First-principles data

fluorinated (-111) surface of monoclinic ZrO2 with 18.0 F atoms per nm², reaction ZrCl* + 3 F* → Zr vacancy + ZrF3Cl(g) at a top Zr atom (originally bonded to already come out onto the surface, 6.4 Å from its site, and has 6 F), reconstructed surface, 1.33 nm² cell by ωB97M-V//r²SCAN+rVV10 (remark: not checked against measurements; the surface has many rebuilt forms, and lower ones may exist; the surface is metastable, as it has a lower form) => E_des of the etch product 2.52 eV
InF3(01-12) surface, reaction In(OCH3)3* → In vacancy + In(OCH3)3(g) at a top In atom (originally bonded to 6 F), 1.17 nm² surface cell by ωB97M-V//r²SCAN+rVV10 (remark: not checked against measurements) => E_des of the etch product 5.40 eV
β-ZrF4(100) plus one ZrF4 formula unit, reaction Zr(acac)* + 3 F* → ZrF3(acac)(g) at the added Zr atom (originally bonded to 6 F), 1.54 nm² surface cell by rev-vdW-DF2//r²SCAN+rVV10 (remark: not checked against measurements) => E_des of the etch product 1.92 eV
GaF3(01-12) surface at its five-coordinated site, reaction Ga(acac)* + 2 F* → Ga vacancy + GaF2(acac)(g) at a top Ga atom (originally bonded to 5 F), 2.01 nm² surface cell by ωB97M-V//r²SCAN+rVV10 (remark: not checked against measurements) => E_des of the etch product 4.76 eV
fluorinated α-Al2O3(0001), with 15.3 F per nm², reaction Al* + 3 F* → Al vacancy + AlF3(g) at a top Al atom (originally bonded to 3 O and 3 F), 1.37 nm² cell by RPBE//r²SCAN+rVV10 (remark: not checked against measurements) => E_des of the etch product 2.45 eV
pristine wurtzite ZnO(10-10), reaction ZnCl2(CO)* + 2 H* (on O) → Zn vacancy holding 2 H + ZnCl2(CO)(g) at a top Zn atom (originally bonded to 3 O), 1.34 nm² surface cell by r²SCAN+rVV10 (remark: not checked against measurements; a state may be metastable) => E_des of the etch product 3.17 eV
NiF2(110) surface, reaction NiCl* + F* → Ni vacancy + NiFCl(g) at a top Ni atom (originally bonded to 5 F), 1.20 nm² surface cell by ωB97M-V//r²SCAN+rVV10 (remark: not checked against measurements; a state may be metastable) => E_des of the etch product 5.03 eV
fluorinated (-111) surface of monoclinic HfO2 with 18.3 F atoms per nm², reaction Hf(OCH3)2* + 2 F* → Hf vacancy + HfF2(OCH3)2(g) at a top Hf atom (originally bonded to already come out onto the surface, 6.3 Å from its site, and has 6 F), reconstructed surface, 1.31 nm² cell by RPBE//r²SCAN+rVV10 (remark: not checked against measurements; includes a rearrangement of the surface; the surface has many rebuilt forms, and lower ones may exist; the surface is metastable, as it has a lower form) => E_des of the etch product -0.19 eV